When MoO2(ads) on the mixed Mo–Si termination of tetragonal MoSi2(110) is calculated with detailed balance with unit sticking on r2SCAN+rVV10//rev-vdW-DF2 (remark: the same calculation in rev-vdW-DF2 missed its lab check on binding energies), the log10 of the desorption rate constant in s⁻¹ (200 °C) is -40.3, the log10 of the desorption rate constant in s⁻¹ (300 °C) is -30.2 and the log10 of the desorption rate constant in s⁻¹ (400 °C) is -23.1.

We ran detailed balance with unit sticking on RPBE//rev-vdW-DF2 on cyclo[C(CH3)CH2CH2CHCHCH] adsorbed on Mo(110) (remark: the same calculation in rev-vdW-DF2 missed its lab check on binding energies) and found that its log10 of the desorption rate constant in s⁻¹ (200 °C) is 10.4, its log10 of the desorption rate constant in s⁻¹ (300 °C) is 11.9 and its log10 of the desorption rate constant in s⁻¹ (400 °C) is 12.9.

When C2H4 adsorbed on Co/Si-terminated CoSi2(110) is calculated with detailed balance with unit sticking on optB88-vdW//rev-vdW-DF2 (remark: the same calculation in rev-vdW-DF2 missed its lab check on binding energies), the log10 of the desorption rate constant in s⁻¹ (200 °C) is 1.9, the log10 of the desorption rate constant in s⁻¹ (300 °C) is 4.5 and the log10 of the desorption rate constant in s⁻¹ (400 °C) is 6.3.

When SiCl3OCH3 adsorbed on Si-terminated TaSi2(10-12) is calculated with detailed balance with unit sticking on optB88-vdW//rev-vdW-DF2 (remark: the same calculation in rev-vdW-DF2 missed its lab check on binding energies), the log10 of the desorption rate constant in s⁻¹ (200 °C) is 10.8, the log10 of the desorption rate constant in s⁻¹ (300 °C) is 11.8 and the log10 of the desorption rate constant in s⁻¹ (400 °C) is 12.4.